DFT results

a-InGaZnO (In:Ga:Zn = 1:2:1), O atom (bonded to 1 In and 2 Ga; 2.65 Å from the defect) at an O vacancy (charge +2; the missing O was bonded to 2 In and 1 Ga; nearest metals In at 2.4 Å, Ga at 2.6 Å, Ga at 2.8 Å, In at 3.0 Å and Ga at 3.2 Å) by LAK on r²SCAN geometries (remark: such values missed their lab check; a learned potential made the glass) → quadrupole coupling C_Q of ¹⁷O 4.03 MHz
InGaZnO$_4$ quenched into the amorphous state at 3 K ps⁻¹, O atom (of a hydroxyl; neighbours In at 2.18 Å (which has 5 O), In at 2.26 Å (4 O); H at 0.975 Å; 0.98 Å from the defect) at interstitial H (charge -1; as a hydroxyl; nearest metals Ga at 2.4 Å, In at 2.5 Å, Zn at 2.6 Å, In at 2.6 Å and Ga at 3.5 Å) by HSE06 on r²SCAN geometries (remark: such values missed their lab check; a learned potential made the glass; metals trap two of the electrons, and in HSE06 such forms are almost never as stable as charge +1; includes a lasting rearrangement of the glass) → quadrupole coupling C_Q of ¹⁷O -5.71 MHz, field-gradient asymmetry η 0.85